{"formula": "Sc in place of Al paired with a vacancy of N at the 180° domain wall on (10-10) in wurtzite AlN", "case": "the zigzag inversion boundary IDB*, charge +1, defect at (0.333, 0.667, 0) and (-0.333, 0.333, 0) of the non-polar parent's cell, one defect per 185 Å² of wall", "xc": "r²SCAN+rVV10", "shortest bond distance around Sc at the energetically preferred domain-wall site [Å]": 2.01, "net Bader charge of Sc at its preferred position at the wall [e]": 1.80, "distance from Sc to its nearest bonded neighbour in the preferred domain [Å]": 2.02, "Bader charge of Sc in its preferred domain [e]": 1.79}
{"formula": "B–Sc pair replacing two host Al atoms at the 180° domain wall lying in the (213̄0) plane of wurtzite (P6_3mc) AlN", "case": "IDB* inversion domain boundary, kinks every 2½ unit cells, wall step by motion of these kinks, defect charge 0, positions (0.333, 0.667, 0) and (-0.667, -0.333, 0) in units of the nonpolar parent's lattice vectors, 1 defect per 82 Å² of wall", "xc": "r²SCAN+rVV10", "distance from Sc to its nearest bonded neighbour in the preferred domain [Å]": 2.03, "Bader charge of Sc in its preferred domain [e]": 1.88}
{"formula": "Sc in place of Ga at the 180° domain wall on (21-30) in wurtzite GaN", "case": "an IDB* with a kink every 2½ cells, whose step moves those kinks, charge 0, one defect per 87 Å² of wall", "xc": "r²SCAN+rVV10", "shortest bond distance around Sc at the energetically preferred domain-wall site [Å]": 2.02, "net Bader charge of Sc at its preferred position at the wall [e]": 1.89, "distance from Sc to its nearest bonded neighbour in the preferred domain [Å]": 2.05, "Bader charge of Sc in its preferred domain [e]": 1.90}